First-principles data

compound; symmetry; system; theory; result
CaIn2ZrO6; No. 146; -; r²SCAN; "electron effective mass for density of states calculations 0.41 mₑ; conduction-band effective DOS at 300 K 6.5e+18 cm^-3; spacing of the two lowest CBs 1.89 eV; hole effective mass 5.8 mₑ; hole density-of-states effective mass 19 mₑ; effective density of states in the valence band at 300 K 2e+21 cm^-3"
Ca3AuIn3Sn2; P-62m; -; r²SCAN; "interband contribution to ε2 at 0.5 eV 9.5; interband contribution to ε2 at 0.75 eV 11; interband contribution to ε2 at 1 eV 33; interband contribution to ε2 at 1.25 eV 53; interband contribution to ε2 at 1.5 eV 32; interband contribution to ε2 at 2 eV 31"
YUPt6; No. 123; -; r²SCAN; "plasma energy ħω_p 3.33 eV; root mean square (RMS) electron velocity on the Fermi surface 3.32 ×10⁵ m/s; λ × ρ0 21.0 ×10⁻¹⁶ Ω m²; plasma frequency along the direction where it is lowest 3.20 eV; maximum Drude plasma frequency 3.39 eV; ρλ product along the best axis 18.4 ×10⁻¹⁶ Ω m²"
LiAgSO4; No. 82; -; r²SCAN; formation enthalpy -1.49 eV per atom
LaRhF6; No. 148; -; HSE06; calculated Eg 4.50 eV
hydromagnesite (Mg5(CO3)4(OH)2·4H2O); -; -; r²SCAN+rVV10; "me* along b 0.60 mₑ; conduction-band effective mass along c 0.62 mₑ; me* (⊥ bc) 0.72 mₑ"
Cu2Au3; No. 139; -; r²SCAN; "real relative permittivity (n² − k²) at 633 nm -9.4; Im(ε) at 633 nm 7.1"
Ba2Ti11O24; No. 1; -; r²SCAN; "single-crystal elastic constant C44 55.1 GPa; single-crystal elastic constant C55 68.0 GPa; single-crystal elastic constant C66 31.9 GPa; single-crystal elastic constant C14 -7.4 GPa; single-crystal elastic constant C15 -1.2 GPa; single-crystal elastic constant C16 31.4 GPa"
Ba3Sn2; No. 96; -; r²SCAN; "average QTAIM charge of Ba 1.11 e; average QTAIM charge of Sn -1.66 e"
Cu2Au2Sn; No. 127; -; r²SCAN; "reflectance at a wavelength of 450 nm 63 %; reflectance at a wavelength of 550 nm 70 %; reflectance at a wavelength of 633 nm 73 %; reflectance at a wavelength of 650 nm 74 %"
Sc2ZrSnB; No. 123; -; r²SCAN; "reflectance at a wavelength of 450 nm 53 %; reflectance at a wavelength of 550 nm 50 %; reflectance at a wavelength of 633 nm 50 %; reflectance at a wavelength of 650 nm 50 %"
SrPdVO5; P-1; -; r²SCAN; "convex hull distance ΔE_hull 78 meV/atom; cohesive energy of the solid 5.26 eV per atom; density 4.99 g/cm3"
Tl2U3Te6; No. 12; -; r²SCAN+rVV10; N(EF) with SOC 0.40 per eV per atom
BaYMn2O5; P4/nmm; -; r²SCAN+U; "Pugh's ductility index (B/G) 1.89; compressional wave velocity 6.27 km s⁻¹; sound velocity vT (shear mode) 3.49 km s⁻¹; mean acoustic wave velocity 3.89 km s⁻¹; Debye temperature 491 K; lower limit of lattice thermal conductivity 1.3 W/mK"
HfZr2Ni4Bi4; I-42m; -; HSE06; calculated Eg 0.54 eV
Rb6MgO4; No. 186; -; r²SCAN; "Mg–O nearest-neighbor distance 2.02 Å; Rb–O nearest-neighbor distance 2.75 Å"
ZrV4S8; No. 194; -; r²SCAN; cell volume per atom 17.8 Å3/atom
V3AsN; No. 63; -; r²SCAN; "logarithmic volume derivative of the magnetic moment 5.50; bulk modulus 152 GPa"
Na3Sr2F7; No. 139; -; r²SCAN; "convex hull distance ΔE_hull 349 meV/atom; cohesive energy of the solid 4.33 eV per atom; density 2.66 g/cm3"
Li3Zn(CO3)(PO4); P21; -; r²SCAN; energy spacing of the two uppermost valence bands 0.00 eV
MgIn4Bi3; No. 2; -; r²SCAN+rVV10; "Bader volume averaged over Mg sites 8.6 Å3; Bader volume averaged over In sites 27.7 Å3; Bader volume averaged over Bi sites 37.0 Å3"
PdGa4Al; I4/mcm; -; r²SCAN; "G-modulus 50.6 GPa; Young's modulus E 129 GPa; Poisson's ratio 0.27; density 6.77 g/cm3; bulk modulus 92.2 GPa; universal anisotropy index A^U 0.27"
Na2Sc2PaSe6; No. 12; -; r²SCAN+rVV10; "me* at 18° from a 0.85 mₑ; me* along b 1.2 mₑ; effective electron mass at 18° to the ab-plane normal 1.4 mₑ"
YZr5; No. 38; -; r²SCAN; "volume-normalized absorption cross section of a small nanosphere in water (400–700 nm) 12 μm²/μm³; volume-normalized absorption cross section of a small nanosphere in water (700–1350 nm) 4.1 μm²/μm³"
CaZn4Ge3; No. 123; -; r²SCAN; cell volume per atom 18.6 Å3/atom
TiFeNi6; No. 123; -; r²SCAN; "occupation n_3d per Ti atom 3.0; EF-referenced center of mass of the occupied Ti 3d partial DOS -2.90 eV; occupation n_3d per Fe atom 6.5; EF-referenced center of mass of the occupied Fe 3d partial DOS -3.90 eV; occupation n_3d per Ni atom 8.8; EF-referenced center of mass of the occupied Ni 3d partial DOS -2.28 eV"
Fe4OF7; No. 36; -; r²SCAN+U; calculated Eg (direct) 1.62 eV
Zr2VAg; No. 123; -; r²SCAN; formation enthalpy -0.02 eV per atom
Pt3Sb2; No. 72; 121Sb Mössbauer spectroscopy; r²SCAN; "chemical isomer shift of antimony with respect to InSb 0.22 mm/s; antimony nuclear quadrupole coupling e²Qq -5.60 mm/s; electric field gradient Vzz at Sb 12.8 ×10²¹ V/m²; EFG asymmetry (Sb) 0.26"
MgSc2S3; No. 164; -; r²SCAN; formation enthalpy -1.95 eV per atom
TaNbRuRh; No. 119; -; r²SCAN; bandgap calculated with spin–orbit coupling (SOC) 0.00 eV
CaCo2GeAs; No. 107; -; r²SCAN; "occupation n_4s per As atom 1.6; EF-referenced center of mass of the occupied As 4s partial DOS -12.15 eV; occupation n_4p per As atom 4.0; EF-referenced center of mass of the occupied As 4p partial DOS -4.39 eV"